Calculated properties

With DFT-r2SCAN, we obtain for Mg5Ga5Sn (P-6m2) a Ga 4s electron count per atom (filled states) of 1.2, an occupied Ga 4s band centre relative to E$_F$ of -6.27 eV, a Ga 4p electron count per atom (filled states) of 2.6, an occupied Ga 4p band centre relative to E$_F$ of -3.84 eV, a Sn 5s electron count per atom (filled states) of 1.8 and an occupied Sn 5s band centre relative to E$_F$ of -7.24 eV. With DFT-r2SCAN, we obtain for Ti$_3$SnO$_8$ (Immm, orthorhombic) an O 2p electron count per atom (filled states) of 4.9 and an occupied O 2p band centre relative to the VBM of -2.71 eV.